[DFT (r2SCAN)] Al1 Ga3 P4 (P3m1, No. 156), under +1.8% shear between [0001] and [11̄00] (remark: without LO-TO splitting): highest-frequency Γ mode without LO–TO splitting = 451 1/cm
[hybrid DFT (HSE06)] Ga3 Ir1 La1 (I4mm, No. 107), at the lattice parameters of LaNiGa₃ (remark: without LO-TO splitting): highest-frequency Γ mode without LO–TO splitting = 255 1/cm
[MACE-MPA-0 (machine-learned potential)] TiC (titanium(IV) carbide) (P6̄m2, No. 187) (remark: without LO-TO splitting): highest-frequency Γ mode without LO–TO splitting = 400 1/cm
[RPA@r2SCAN] Mo1 N2 W1 (P3m1, No. 156) (remark: doubtful: it includes the strain energy of another functional's geometry): E_form = -0.02 eV per atom
[DFT-PBEsol] Au1 Ba2 P1 (Fm3̄m, No. 225) (remark: doubtful): static dielectric constant = 38.2
[DFT-PBEsol] As1 Bi6 La3 Sb2 (C2/m, No. 12): mean bond length at the Sb site for 12-fold coordination = 3.454 Å, mean bond length at the As site for 12-fold coordination = 3.408 Å
[HSE06+D3(BJ)] TaSe₂ (tantalum(IV) selenide) (R3̄m, No. 166), -2.25% uniaxial deformation along [112̄0], cell otherwise fixed: lowest optical phonon frequency at Γ (imaginary shown as negative) = 163.4 1/cm
[HISS] TaWGe2Si2 (C2/m): average volume per atom = 14.5 Å3/atom
[N12] Hf2InGa (Amm2): electronic density of states near the Fermi level (within about 0.2 eV) = 0.554 states/eV per atom, avg. Fermi velocity vF = 5.493 10⁵ m/s
[hybrid DFT (HSE06)] Cd1 Cs1 Li1 Te2 (I4̄m2, No. 119): calculated band-gap energy = 2.38 eV
[PBE0-1/3+SOC] Cs1 F6 Ge2 K1 (Pm, No. 6): average volume per atom = 21.7 Å3/atom
[hybrid DFT (HSE06)] Ca2 S1 Se1 (R3̄m, No. 166), (0001) biaxial strain, ε = +0.75%: calculated direct gap Eg,dir = 4.045 eV